- C4HfNbTa2 (space group R3m, no. 160): v2-sregTM DOS near E_F (about ±0.2 eV) 0.290 states/eV per atom
- SrMg4 (space group I4/m), (110) surface, 15.2 Å film: rev-vdW-DF2 DOS near E_F (about ±0.2 eV) 0.574 states/eV per atom
- (110) MoPdTa2 surface (space group P4/mmm, no. 123), d_slab = 6.9 Å: PBEsol (remark: doubtful) DOS near E_F (about ±0.2 eV) 0.719 states/eV per atom
- GeSSc2 (space group R-3m, no. 166): HISS+SOC DOS near E_F (about ±0.2 eV) 0.147 states/eV per atom
- ScNi2Zn (space group P4/mmm), (110) surface, 4.4 Å film: HSE06 (remark: doubtful) DOS near E_F (about ±0.2 eV) 0.423 states/eV per atom
- MnMoTa2 (space group P4/mmm, no. 123): rev-vdW-DF2 DOS near E_F (about ±0.2 eV) 0.694 states/eV per atom, Fermi-surface average of v_F 4.489 10⁵ m/s
- Nb2Te3 (space group P21/m), (010) surface, 7.2 Å film: r2SCAN+SOC DOS near E_F (about ±0.2 eV) 0.575 states/eV per atom
- (101) Al5Ni2RuTi2 surface (space group P4/mmm, no. 123), d_slab = 5.7 Å: r2SCAN DOS near E_F (about ±0.2 eV) 0.659 states/eV per atom
- (0001) Ir2Rh surface (space group P-3m1, no. 164), d_slab = 6.6 Å: r2SCAN+SOC DOS near E_F (about ±0.2 eV) 1.435 states/eV per atom
- Pt5Ni4 (space group I4/mmm), (110) surface, 17.0 Å film: r2SCAN DOS near E_F (about ±0.2 eV) 1.072 states/eV per atom, spin polarization near the Fermi level -65.47 %, maximum spin magnetic moment on a single atom 1.049 Bohr magnetons
- (10-10) Al3Hf3NiPt2 surface (space group P-62m, no. 189), d_slab = 12.2 Å: r2SCAN (remark: doubtful) DOS near E_F (about ±0.2 eV) 0.520 states/eV per atom
- Ti3MoPt (space group Cmcm), (001) surface, 6.6 Å film: PBEsol DOS near E_F (about ±0.2 eV) 0.962 states/eV per atom
- (010) Al3PtTaTi surface (space group Amm2, no. 38), d_slab = 11.6 Å: r2SCAN DOS near E_F (about ±0.2 eV) 0.547 states/eV per atom
- HfSb2 (space group I4/mcm), (101) surface, 6.8 Å film: r2SCAN DOS near E_F (about ±0.2 eV) 0.548 states/eV per atom
- Ba3Au2Ge4 (space group C2/m), (110) surface, 8.3 Å film: optB88-vdW DOS near E_F (about ±0.2 eV) 0.633 states/eV per atom
- HfMgSc2 (space group P4/mmm, no. 123): r2SCAN+SOC DOS near E_F (about ±0.2 eV) 0.905 states/eV per atom, Fermi-surface average of v_F 2.422 10⁵ m/s
- AlCu5Zn2, (100) film, approximately 7 Å in thickness, {110}-oriented with respect to the parent tetragonal axes: PBEsol (remark: doubtful) DOS near E_F (about ±0.2 eV) 0.401 states/eV per atom
- (100) Ge2NpRh2 surface (space group I4/mmm, no. 139), d_slab = 4.0 Å: r2SCAN+SOC DOS near E_F (about ±0.2 eV) 0.683 states/eV per atom, maximum spin magnetic moment on a single atom 3.645 Bohr magnetons, largest magnitude of the atomic orbital moment μ_L 1.675 Bohr magnetons
- (010) CuGaV2 surface (space group P21/m, no. 11), d_slab = 9.4 Å: r2SCAN+SOC DOS near E_F (about ±0.2 eV) 0.669 states/eV per atom
- Ba2Rh (space group P42/mnm, no. 136): HSE06 DOS near E_F (about ±0.2 eV) 0.871 states/eV per atom
- CuFe2Zr3 (space group P4/mmm, no. 123): PBEsol DOS near E_F (about ±0.2 eV) 0.739 states/eV per atom, G_VRH 51.33 GPa, Hill Young's modulus E_H 138.8 GPa, C11 254.4 GPa, C12 109.8 GPa, C13 110.4 GPa
- (110) PdRh2Ti3 surface (space group P4/mmm, no. 123), d_slab = 4.1 Å: PBEsol DOS near E_F (about ±0.2 eV) 1.205 states/eV per atom
- Sc2Se, (100) film, thickness ≈ 7 Å, Lu substituted for the outermost Sc: PBEsol DOS near E_F (about ±0.2 eV) 1.006 states/eV per atom
- (010) Mo2Nb3W surface (space group Cm, no. 8), d_slab = 9.6 Å: r2SCAN DOS near E_F (about ±0.2 eV) 1.002 states/eV per atom
- vanadium tetraphosphide (VP4) (space group C2/c, no. 15): LDA DOS near E_F (about ±0.2 eV) 0.476 states/eV per atom
- AlW, (001) film, ~12 Å slab cut parallel to {100} of the cubic parent structure, with Si occupying the outermost Al sites: optB88-vdW DOS near E_F (about ±0.2 eV) 0.398 states/eV per atom
- (100) Ba3Ge2In2 surface (space group Immm, no. 71), d_slab = 4.5 Å: WC (remark: doubtful) DOS near E_F (about ±0.2 eV) 0.982 states/eV per atom
- (110) CoNi2Zn surface (space group P4/mmm, no. 123), d_slab = 5.3 Å: optPBE-vdW DOS near E_F (about ±0.2 eV) 1.073 states/eV per atom, spin polarization near the Fermi level -61.83 %, maximum spin magnetic moment on a single atom 1.934 Bohr magnetons
- cobalt digermanide (CoGe2) (space group I4/mcm, no. 140), (101) surface plane, d_slab = 3.8 Å: BLYP DOS near E_F (about ±0.2 eV) 0.832 states/eV per atom
- (11-20) As2LaPt2Sr surface (space group P-3m1, no. 164), d_slab = 4.3 Å: BEEF-vdW DOS near E_F (about ±0.2 eV) 0.371 states/eV per atom
- As2NNi2Sr2 (space group C2/m, no. 12): PBEsol DOS near E_F (about ±0.2 eV) 0.594 states/eV per atom, G_VRH 34.46 GPa, Hill Young's modulus E_H 88.48 GPa, Poisson's ratio from the Hill-averaged bulk and shear moduli 0.284, polycrystalline longitudinal sound velocity 4.387 km/s, polycrystalline transverse sound velocity 2.409 km/s
- VCrMnSi (space group F-43m), (110) surface, 4.0 Å film: r2SCAN (remark: doubtful) DOS near E_F (about ±0.2 eV) 0.525 states/eV per atom, spin polarization near the Fermi level -32.06 %, maximum spin magnetic moment on a single atom 3.072 Bohr magnetons